First-principles data

Q: What does PET-MAD-S 1.6 (machine-learned potential) give for Mg5Au3 in Cmmm, No. 65 (remark: without LO-TO splitting)?
A: The highest zone-center phonon is 345 cm-1.

Task: estimate the PBEsol+SOC result for Cu2GaFeO4 in P-6m2, No. 187.
Answer: magnetic moment 0.52 μB/atom

Task: estimate the r2SCAN result for Pt2Mo-type VNi2 in Immm (+3.6% biaxial strain in the (001) plane).
Answer: longest distance from Ni to its first shell of neighbours 2.593 Å and strain normal to the (001) plane -2.332 %

Q: What does PBEsol give for Ir4Pt3 in Imm2, No. 44?
A: The volume is 14.5 Å³/atom.